Q: What does r2SCAN give for CaCuSb (space group P6₃/mmc)?
A: The crystal density is 5.34 g/cm3, the E_hull (compound itself excluded from the hull) is -59 meV per atom, the atomisation energy per atom is 3.63 eV per atom and the density of states at the Fermi energy is 0.02 per eV per atom.

Q: What does r2SCAN give for BaPdF₆ (space group R3̄m)?
A: The crystal density is 5.13 g/cm3, the E_hull (compound itself excluded from the hull) is -194 meV per atom and the atomisation energy per atom is 4.04 eV per atom.

Q: What does r2SCAN give for PdAsH (space group Imma)?
A: The crystal density is 7.71 g/cm3, the E_hull (compound itself excluded from the hull) is 162 meV per atom, the atomisation energy per atom is 3.18 eV per atom and the density of states at the Fermi energy is 0.24 per eV per atom.

Task: estimate the r²SCAN+rVV10 result for ice XI (H₂O).
Answer: crystal density 1.01 g/cm3, E_hull (compound itself excluded from the hull) -343 meV per atom and atomisation energy per atom 3.57 eV per atom
Experiment gives it a density of 0.92 g/cm³ (ice XI (orthorhombic)). Experiment gives H2O (hexagonal, P63/mmc) a cohesive energy of 3.3365 eV per atom (0 K).

Q: What does r2SCAN give for Zr8Rh9Sb9 (space group I-4m2)?
A: The crystal density is 8.19 g/cm3, the E_hull (compound itself excluded from the hull) is 107 meV per atom, the atomisation energy per atom is 5.50 eV per atom and the density of states at the Fermi energy is 0.36 per eV per atom.

Q: What does PBEsol give for Ti₅N₄H (space group I4/m)?
A: The crystal density is 5.33 g/cm3 and the density of states at the Fermi energy is 0.40 per eV per atom.

Task: estimate the r²SCAN+rVV10 result for BaSi₂ (space group I4₁/amd).
Answer: crystal density 4.21 g/cm3, atomisation energy per atom 4.37 eV per atom and density of states at the Fermi energy 0.324 per eV per atom
Experimentally, BaSi2 (orthorhombic BaSi2 type, Pnma) has a density of 3.54 g/cm³.

Q: What does r²SCAN+D4 give for Li₅I₂Br₃ (space group C2/m)?
A: The crystal density is 3.82 g/cm3 and the E_hull (compound itself excluded from the hull) is 22 meV per atom.

Q: What does r²SCAN+D4 give for AsTe2O6F (space group Pmn21)?
A: The crystal density is 4.82 g/cm3 and the E_hull (compound itself excluded from the hull) is 47 meV per atom.

Task: estimate the r2SCAN result for Rb₂GaAlF₆ (space group Fm3̄m).
Answer: crystal density 3.95 g/cm3, E_hull (compound itself excluded from the hull) 102 meV per atom and atomisation energy per atom 4.43 eV per atom

Task: estimate the PBEsol result for PdAg2Cd (space group I4/mmm).
Answer: crystal density 10.88 g/cm3 and density of states at the Fermi energy 0.30 per eV per atom

Task: estimate the r²SCAN+rVV10 result for LaBiPo (space group P4/nmm).
Answer: crystal density 9.15 g/cm3, E_hull (compound itself excluded from the hull) -92 meV per atom, atomisation energy per atom 4.32 eV per atom and density of states at the Fermi energy 0.23 per eV per atom

Task: estimate the r²SCAN+D4 result for LaOI (space group R3̄m).
Answer: crystal density 5.69 g/cm3 and E_hull (compound itself excluded from the hull) 134 meV per atom

Task: estimate the rev-vdW-DF2 result for HfBr₂ (space group P3̄m1).
Answer: crystal density 7.78 g/cm3 and density of states at the Fermi energy 0.36 per eV per atom

Task: estimate the r2SCAN result for BaAg₂Ge₂ (space group I4/mmm).
Answer: crystal density 7.20 g/cm3, E_hull (compound itself excluded from the hull) 17 meV per atom, atomisation energy per atom 3.47 eV per atom and density of states at the Fermi energy 0.35 per eV per atom

Task: estimate the r2SCAN result for CaNi2SiP (space group I4mm).
Answer: crystal density 4.95 g/cm3, E_hull (compound itself excluded from the hull) 25 meV per atom, atomisation energy per atom 4.70 eV per atom and density of states at the Fermi energy 0.58 per eV per atom